## CaFeOSe (space group Pnma)
DFT (r2SCAN) results
single-crystal elastic constant C11: 142 GPa
single-crystal elastic constant C12: 32.9 GPa
single-crystal elastic constant C13: 32.5 GPa
single-crystal elastic constant C22: 117 GPa
single-crystal elastic constant C23: 58.9 GPa
single-crystal elastic constant C33: 82.8 GPa